Calculated properties

Formula & Symmetry & System & Method & Remark & Result \\
\hline
L12 Pt3Ag & Pm-3m & - & r²SCAN & - & theoretical density 18.42 g cm⁻³; energy relative to the most stable decomposition products 44 meV per atom; cohesive energy 4.97 eV per atom; density of states at the Fermi energy 0.81 per eV per atom \\
ordered Ni2Ge0.5Si0.5 & Pmn2_1, No. 31 & - & r²SCAN & - & volume per atom 11.1 Å³/atom \\
RaRhAl4 & Pmma, No. 51 & (001) face & GGA-PBEsol & - & γ_surf 0.64 J/m² \\
Ba6RuTe2 & Fm-3m, No. 225 & - & r2SCAN+rVV10 & - & theoretical density 5.62 g cm⁻³; cohesive energy 3.47 eV per atom; density of states at the Fermi energy 0.791 per eV per atom \\
Ti15W17 & Fm-3m, No. 225 & - & r²SCAN & - & magnetization M 0.10 μ_B/atom \\
D0a MoNi3 & - & (001) face & RPBE & on (001), next to Mo and Ni & activation barrier Ea for dissociating gaseous N2 on the surface, calculated with the RPBE functional 1.09 eV; dissociation barrier of adsorbed N2 (RPBE) 1.34 eV; N2 dissociation TS energy (RPBE) 1.09 eV; RPBE dissociative adsorption energy of N2 (adjacent fragments) -0.07 eV \\
MgGa3SnP5 & P1, No. 1 & - & r²SCAN & - & theoretical density 3.82 g cm⁻³; energy relative to the most stable decomposition products 26 meV per atom; cohesive energy 3.50 eV per atom \\
Cu8OsSi3Se12 & P1 & (1-10) surface & r²SCAN & - & γ_surf 0.35 J/m² \\